First-principles data

## Cs2LiWF6 [Fm-3m]
DFT-PBEsol results
formation energy: -2.37 eV/atom

## ZnHfO₃ [R3c]
hybrid DFT (HSE06) results
elastic Debye temperature: 469.4 K

## Ba₄Cd₂BiAsSb₂ [Pm]
hybrid DFT (HSE06) results
calculated smallest direct gap: 0.854 eV
hole mass (harmonic mean over directions): 0.335 m_e

## HfRh₂Ni [P4/mmm]
SevenNet-l3i5 (machine-learned potential) results
lowest optical phonon at the zone centre (negative if imaginary): 105.7 cm⁻¹